Simulation summary

A surface W atom (bonded to H and 10 W, and to 2 C of the adsorbate; 0.1 Å above the adsorbate-free surface's top heavy atom) beside reacted SiH2(NEt2)2 (split into C8H21N2Si (on W) and H (on W)) on bare W(110) (coverage 0.67 per nm²) was studied in r2SCAN on r2SCAN+rVV10 geometries (remark: other products may be lower), where its Bader charge on W in the ground state equals 0.21 e and its Q_Bader of W (final state, incl. core-hole charge) equals -0.36 e.
Within r2SCAN on r2SCAN+rVV10 geometries, a W atom (bonded to 6 F, and to N of the surface) of intact adsorbed WF6 on (NH2 + H)/AlN(10-10) (one Al-NH2 bond per top Al, one N-H bond per top N) (coverage 1.08 per nm²) (remark: at best metastable, as a reacted form is lower; a bond of the surface opens; less sure, as electrons probably drifted into a level that the hole pulls down) is found to have a Q_Bader of W (final state, incl. core-hole charge) of 3.05 e and an extra electrons in the adsorbate's Bader volumes with the core hole relative to the ground state (overestimate of charge transfer) of 0.52.